Calculated properties

Task: estimate the result of a mean-field microkinetic model on r2SCAN+rVV10//rev-vdW-DF2 (worse than guessing on published processes) for thermal ALD of CoAl on Al/Co-terminated CoAl(110) from CoCp(CO)2, then AlH3(N(CH3)3) (doses: 10 Pa for 2 s then 100 Pa for 10 s, with 5 s purges) (remark: this model missed its lab check; the model has no sink for the precursor's carbon, so any that stays limits growth; the slab's lower magnetic state isn't used; the cycles deposit an excess of the co-reactant's metal, with solid Al2O3 favoured; the co-reactant alone keeps depositing its own metal).
Answer: net Co growth per cycle (200 °C) 0.068 atoms/nm²

Task: estimate the result of a mean-field microkinetic model on r2SCAN+rVV10//rev-vdW-DF2 (worse than guessing on published processes) for thermal ALD of Co on Co(0001) from Co(iPr-amd)2, then CH3CH(CH3)OH (doses: 10 Pa for 2 s then 100 Pa for 10 s, with 5 s purges, iPr-amd: N,N'-diisopropylacetamidinate) (remark: this model missed its lab check; the precursor already loosens a ligand as it lands; the model has no sink for the precursor's carbon, so any that stays limits growth; the precursor may be bound too weakly, as this method favours another spin; saturation is unsure, as dense layers rebuild the surface; no growth of Co, with solid C favoured; that may be false, as this functional puts deposition too far uphill).
Answer: net Co growth per cycle (100 °C) 0.00 atoms/nm², net Co growth per cycle (200 °C) 0.00 atoms/nm², net Co growth per cycle (300 °C) 0.00 atoms/nm² and net Co growth per cycle (400 °C) 0.00 atoms/nm²

Task: estimate the result of a mean-field microkinetic model on optB88-vdW//rev-vdW-DF2 (worse than guessing on published processes) for thermal ALD of CoSi2 on Co/Si-terminated CoSi2(110) from Co(EtCp)2, then SiHCl3, then H2 (doses: 10 Pa for 2 s then 100 Pa for 10 s then 100 Pa for 10 s, with 5 s purges) (remark: this model missed its lab check; growth from the precursor alone may be false; the model has no sink for the precursor's carbon, so any that stays limits growth; some by-products' volatility is assumed; no growth of CoSi2, with solid SiC favoured; that may be false, as this functional puts deposition too far uphill).
Answer: net Co growth per cycle (200 °C) 0.011 atoms/nm² and net Si growth per cycle (200 °C) 0.011 atoms/nm²